Calculated properties

formula & symmetry & functional & result \\
\hline
Ag3CuSb3Se8 & R-3m & r2SCAN & electrons per atom (filled shells, Sb 5p) 2.5; electrons per atom (filled shells, Se 4p) 4.6; band centre from the Fermi level (filled shells, Se 4p) -3.14 eV \\
Fr2NaRhF6 & Fm-3m & r2SCAN & electrons per atom (filled shells, Rh 4d) 7.1; band centre from the valence band top (filled shells, Rh 4d) -1.71 eV; electrons per atom (filled shells, F 2p) 5.7; band centre from the valence band top (filled shells, F 2p) -3.76 eV \\